First-principles data

Within r2SCAN meta-GGA, the N<sub>O</sub>–Vac<sub>O</sub> pair in C-type Y<sub>2</sub>O<sub>3</sub> (q = -1, point group C1) is found to have a mean distance from N to 3 Y neighbours (for the defect's N) of 2.225 Å and a net spin moment of 0 μB.